First-principles data

r2SCAN run on tetragonal MgS3Te2Zn4 (I-4m2, tetragonal) finished: CBM effective mass = 0.18 mₑ
AM05 run on LaCu2InO4 (P-3m1) finished: CBM effective mass = 0.43 mₑ
AM05 run on tetragonal AsInO8SbY (I-4m2, tetragonal) finished: CBM effective mass = 0.30 mₑ
optB88-vdW run on monoclinic Br4Ga2HgPb (C2/m, monoclinic) finished: CBM effective mass = 0.33 mₑ